Simulation summary

SbSI in Pnma, As substituting for S, 1 in 8 / PBE+D3(BJ) / net spin moment of the cell: 0.997 μB / largest spin moment on one atom: 0.161 μB
CuGeLa in P63/mmc / PBE (remark: doubtful) / density of states within about 0.2 eV of the Fermi level: 0.264 states/eV per atom